{"compound": "BiGa2Se4", "space_group": "P4/nnc", "method": "r2SCAN+rVV10", "density [g/cm³]": 5.85, "energy above competing phases [meV/atom]": -29, "cohesive energy [eV/atom]": 3.40}
{"compound": "Sn3O4", "space_group": "Aea2", "method": "r2SCAN meta-GGA", "density [g/cm³]": 5.94, "energy above competing phases [meV/atom]": 23, "cohesive energy [eV/atom]": 4.60}
{"compound": "strontium selenite", "space_group": "P2₁/m", "method": "r2SCAN+rVV10", "density [g/cm³]": 4.76, "energy above competing phases [meV/atom]": -134, "cohesive energy [eV/atom]": 4.75}
{"compound": "Be₆Rh₄Sc", "space_group": "P6̄m2", "method": "r2SCAN meta-GGA", "density [g/cm³]": 6.58, "energy above competing phases [meV/atom]": 285, "cohesive energy [eV/atom]": 4.81, "states at Fermi level [per eV per atom]": 0.32}